| Formula | Symmetry | Theory | Lattice parameter a [Å] | Unit cell dimension c [Å] | D_calc [g/cm3] | Average nearest-neighbor distance [Å] | Average nearest-neighbor distance around Ag (CN = 14) [Å] |
|---|---|---|---|---|---|---|---|
| AgRu2Y3 | P4/mmm | DFT (r2SCAN) | 3.422 | 10.77 | 7.591 | 2.954 | 3.308 |